Computed values

crystal & system & method & remark & layer-projected DOS at the Fermi energy, cation layer 13 [per eV per cation] & layer-projected DOS at the Fermi energy, cation layer 14 [per eV per cation] & layer-projected DOS at the Fermi energy, cation layer 15 [per eV per cation] & layer-projected DOS at the Fermi energy, cation layer 16 [per eV per cation] & layer-projected DOS at the Fermi energy, cation layer 17 [per eV per cation] \\
\hline
shorted capacitor with a tetragonal PbTiO₃ (001) ferroelectric layer (P4mm) on SrRuO₃(001) and under SrVO₃(001), each electrode SrO-terminated at the film & 17 cation planes thick, ending in TiO2, cubic perovskite SrRuO3 and cubic perovskite SrVO3 strained to fit the film, abrupt single-domain model, polarized away from the top interface, reached by spontaneous reversal from the opposite polarity, planes counted from the interface that the polarization points away from & r2SCAN+rVV10 & not checked against measurements & 0.0079 & 0.0011 & 0.16 & 0.0033 & 0.16 \\